Computed values

scattering in proportion to the density of states in r2SCAN with spin-orbit coupling predicts that Zn2AuInO4 (space group R3m) (temperature: 300, doping: 20) has a Seebeck coefficient with 10²⁰ electrons per cm³ at 300 K, with scattering in proportion to the density of states of -22 μV/K and a Seebeck coefficient with 10²⁰ holes per cm³ at 300 K, with scattering in proportion to the density of states of 67 μV/K.